Calculated properties

Y3PdCu2 (space group P4/mmm) was studied in PET-OMat-S (machine-learned potential), where its C44 equals 32.89 GPa, its Poisson's ratio νH in the Hill approximation equals 0.330, its longitudinal wave velocity of the polycrystalline aggregate equals 4.120 km s⁻¹, its vt (polycrystal) equals 2.075 km s⁻¹ and its elastic Debye temperature θD equals 250.3 K.

Tin replacing antimony in half-Heusler MgPdSb (12.5% Sn substitution) was studied in DFT-r2SCAN, where its lattice parameter a equals 6.295 Å, its average bond length at the dopant site (4 nearest neighbors) equals 2.731 Å and its relative variation of the volume per atom equals 0.001 %.

Within r2SCAN+D3(BJ), a neutral vanadium vacancy defect (site 1 of 3) in HfV3O8 (space group Cm) (36 atoms per supercell) is found to have an average DOS within approximately ±0.4 eV of the Fermi level of 0.090 states/eV per atom, a spin polarisation near the Fermi level of 78.54 %, a net spin magnetisation per cell of 4 Bohr magnetons and a maximum local spin moment of 0.845 Bohr magnetons.

YScZr6Cu4 (space group I4mm) was studied in r2SCAN+D3(BJ), where its atomic volume equals 19.5 Å^3/atom.

Ba2Zn3HgAl2Ge2 (space group C2) was studied in PET-OMat-S (machine-learned potential), where its vt (polycrystal) equals 2.145 km s⁻¹ and its elastic Debye temperature θD equals 247.8 K.

Within DFT-PBEsol, molybdenum replacing aluminum (next to 6 Al and 8 Ru) in Ru2Al3 (space group I4/mmm) (on 1 of 15 sublattice sites) is found to have an average DOS within approximately ±0.4 eV of the Fermi level of 0.258 states/eV per atom.

A neutral gold vacancy defect (site 2 of 4) in Ba2Au5Ge3 (space group P-4m2) (30 atoms per supercell) was studied in DFT-r2SCAN, where its mean outward relaxation of the nearest neighbours around the defect equals 0.009 Å and its displacement d_max of the most displaced host atom equals 0.169 Å.

Within DFT-PBEsol, Ti2VO6 (space group P42/mnm) is found to have a maximum local spin moment of 0.713 Bohr magnetons.

Within DFT-HSE06, a neutral N interstitial in BaAg3Sb2 (space group P-1) (24-atom cell, from the pure elements) (remark: doubtful: it includes the strain energy of another functional's geometry) is found to have an E_f of 1.62 eV.

Sc3HfO (space group Cm) was studied in DFT-HSE06, where its heat of formation equals -1.20 eV atom⁻¹.

Within DFT (LDA), cadmium replacing manganese (site 1 of 2) in Mn4CrSe8 (space group R-3m) (on 1 of 8 sublattice sites) is found to have an average DOS within approximately ±0.4 eV of the Fermi level of 0.705 states/eV per atom, a spin polarisation near the Fermi level of 10.42 %, a net spin magnetisation per cell of 24.02 Bohr magnetons and a maximum local spin moment of 4.464 Bohr magnetons.

AgAuCd4Ga2O8 (space group C2) was studied in SevenNet-0 (machine-learned potential), where its heat of formation equals -1.04 eV atom⁻¹.

Within r2SCAN+SOC, arsenic replacing tin in Zr3Sn (space group Pm-3m) (on 1 of 8 sublattice sites) (remark: doubtful: it includes the strain energy of another functional's geometry) is found to have a substitution energy E_sub of -0.22 eV.

a (110)-oriented TiPdNiSn surface (space group F-43m) (d_slab = 4.4 Å) was studied in DFT-HSE06 (remark: doubtful: it includes the strain energy of another functional's geometry), where its surface energy per unit area equals 1.43 J/m2.

Within DFT-HSE06, gold replacing platinum in Ba4PtPd2 (space group I-42d) (on 1 of 4 sublattice sites) is found to have a substitution energy E_sub of 0.37 eV.

a (001)-oriented monoclinic ZnAs2 surface (d_slab = 11.7 Å) was studied in HSE12, where its E_vac − E_CBM equals 4.57 eV.